DFT results

Crystal & Case & Method & Remark & Log10 of the rate constant in s⁻¹ (200 °C) & Log10 of the rate constant in s⁻¹ (300 °C) & Log10 of the rate constant in s⁻¹ (400 °C) \\
\hline
C migration (inward) at ScSi(010) (Sc termination) & axes c < a < b, 1.7 C atoms/nm², from its most stable site up to 2.15 Å deep to that 2.15 to 4.3 Å deep & RPBE + harmonic transition-state theory on rescaled rev-vdW-DF2 geometries and vibrations & not checked against measurements; a host atom moved far off its site & -3.7 & -0.9 & 1.1 \\
O migration toward the Si-terminated (011) face of PtSi from below & axes b < a < c, 1.3 O atoms/nm², from its most stable site 2.37 to 4.73 Å deep to that up to 2.37 Å deep & r2SCAN+rVV10 + harmonic transition-state theory on rescaled rev-vdW-DF2 geometries and vibrations & not checked against measurements & 4.4 & 5.9 & 6.9 \\